| Crystal | Space group | Case | Functional | Remark | Result |
|---|---|---|---|---|---|
| Si2CGe | R3m, No. 160 | - | PBE | - | D(E) averaged from about 0.4 eV below to about 0.4 eV above EF 0.215 states/eV per atom |
| CuAu-I-type Ga2SbAs | - | - | WC | - | mean atomic volume 25.8 A^3/atom |
| (100) CrCTe surface | Pmn21, No. 31 | 5.1 Å slab | AM05 | - | vacuum work function 4.28 eV |
| W4SeTe7 | Pm | sheet, 1 layer | LDA | - | vacuum work function 4.57 eV |
| CdZnSeTe | R3m | neutral Cd-on-Te antisite, 28-atom cell | PBE | doubtful: the moment doesn't fit the electron count, so bands are partly filled on this k-mesh | net spin magnetization integrated over the cell 1.778 Bohr magnetons; maximum site-projected spin moment 0.138 Bohr magnetons |
| CaCo4O8 | R-3m, No. 166 | - | PBE | - | maximum site-projected spin moment 0.421 Bohr magnetons |
| (10-11) Ca2P surface | R-3m, No. 166 | 14.2 Å slab | LDA | - | vacuum work function 2.82 eV |
| ScLuAl2O6 | P-3m1, No. 164 | substitutional F on the O site (F(O)) (site 1 of 3), substituted fraction x = 1/18 | r2SCAN+rVV10 | - | substitutional energy 1.89 eV |
| alpha-quartz GeO2 | P3121 | (0001) surface, 9.4 Å film | PBEsol | - | E_vac − E_CBM 5.03 eV |
| C15 HfZn2 | Fd-3m, No. 227 | - | LDA | - | D(E) averaged from about 0.4 eV below to about 0.4 eV above EF 0.941 states/eV per atom |
| Sc4AlInN6 | Cm, No. 8 | - | PBEsol | - | average electron effective mass 0.27 m_0 |
| HfWTe8 | P422, No. 89 | - | PET-OMat-S (machine-learned potential) | without LO-TO splitting | highest Γ-point phonon frequency 171 cm-1 |
| (110) RbNaF2 surface | P4/mmm, No. 123 | 13.2 Å slab | PET-MAD-S 1.6 (machine-learned potential) | - | surface energy per unit area 0.00 J/m2 |
| Sn3Si | P3m1 | - | PET-OMAD-S (machine-learned potential) | - | formation energy 0.11 eV atom⁻¹ |
| Ti5CN4 | Immm | - | SevenNet-0 (machine-learned potential) | - | K0 285 GPa |
| InGa3P2Sb2 | Fmm2, No. 42 | - | PBEsol | - | mass density 5.144 g cm⁻³; mean nearest-neighbour distance 2.480 Å; a-axis lattice constant 8.273 Å; cell length b 8.334 Å; unit-cell edge length c 11.79 Å; mean nearest-neighbour (NN) distance of gallium for a coordination number of 4 2.513 Å |
| TaNbMo2C2 | P3m1 | N substituting for C (next to 6 Mo), 8.33% N | LDA | - | D(E) averaged from about 0.4 eV below to about 0.4 eV above EF 0.415 states/eV per atom |
| CuAu-I ordered InGaAs2 | P-4m2 | Si substituting for As, 1 in 16 | LDA | doubtful | substitutional energy 1.26 eV |
| Ga3AlAs2Bi2 | P3m1, No. 156 | neutral Ga-on-Al antisite (Ga(Al)), 32-atom simulation cell, with respect to the elemental phases | LDA | doubtful: it includes the strain energy of another functional's geometry | defect formation energy 0.24 eV |
| SnGeSi2O8 | Immm, No. 71 | - | PBEsol | - | mean nearest-neighbour (NN) distance of tin for a coordination number of 6 2.010 Å |
| (100) PtPdSn8 surface | C222, No. 21 | 13.1 Å slab | LDA | - | vacuum work function 4.43 eV |
| (11-20) MgCdSTe surface | R3m, No. 160 | 4.3 Å slab | LDA | - | E_vac − E_CBM 3.40 eV |
| BeCd4Se2Te3 | Cm | (010) surface, 6.5 Å film | HSE06@PBE | - | theoretical E_gap 2.34 eV |
| MgSnGe2O4 | - | atomically thin sheet | HSE06 | doubtful: it includes the strain energy of another functional's geometry | mixing energy relative to isostructural MgSn3O4 and MgGe3O4 sheets -1.932 meV per atom |
| PbSnSSe | R3m | - | PET-OMAD-S (machine-learned potential) | without LO-TO splitting | highest Γ-point phonon frequency 183 cm-1 |
| Cd3Hg3SeS2Te3 | Cm, No. 8 | - | PET-OMat-S (machine-learned potential) | - | Hill-averaged shear modulus GH 12.24 GPa; E_Hill 33.14 GPa; maximum phonon frequency at Γ (simulation cell) 243.7 cm-1; mixing energy relative to CdHgSeTe and CdHgSTe in the R3m structure -0.591 meV per atom; isotropic Poisson ratio (VRH) 0.354; longitudinal acoustic velocity (polycrystalline average) 2.932 km s⁻¹ |
| VOBr | Pmmn, No. 59 | atomically thin sheet, 1-layer | PBE+D3(BJ) | - | mean nearest-neighbour distance 2.134 Å; vertical height h between the lowest and highest atoms 5.449 Å; a-axis lattice constant 3.411 Å; cell length b 3.752 Å |
| Ge7C | Cm, No. 8 | - | PBEsol | - | a-axis lattice constant 12.64 Å; cell length b 3.815 Å; unit-cell edge length c 6.645 Å; mass density 5.474 g cm⁻³; mean nearest-neighbour distance 2.226 Å; β angle of the conventional unit cell 99.96 deg |
| rock-salt GeTe | - | - | LDA | doubtful: the cell's symmetry or starting geometry may have kept it from a lower structure | mean nearest-neighbour distance 2.922 Å; minimum interatomic distance 2.922 Å |
| rock-salt LiCl | - | neutral H interstitial defect (H(i)), 32-site supercell, μ_Li at the Li-rich limit | SevenNet-0 (machine-learned potential) | - | defect formation energy 2.13 eV |
| Ga5AlAs6 | R3, No. 146 | neutral Al vacancy defect (v(Al)), 48-atom simulation cell, with respect to the elemental phases | r2SCAN | doubtful: it includes the strain energy of another functional's geometry | defect formation energy 4.39 eV |
| (110) YPaO4 surface | I41/amd, No. 141 | 7.5 Å slab | r2SCAN | - | ionization potential 5.14 eV |